{"compound": "ordered Hf0.25Zr0.75O2", "space_group": "Amm2", "method": "RPBE", "calculated widest DOS gap near the Fermi level E_F [eV]": 4.133, "calculated HOMO-LUMO gap [eV]": 4.133}
{"compound": "LiAg2Br3", "space_group": "P2/m", "method": "PBEsol", "calculated widest DOS gap near the Fermi level E_F [eV]": 0.727, "calculated HOMO-LUMO gap [eV]": 0.727}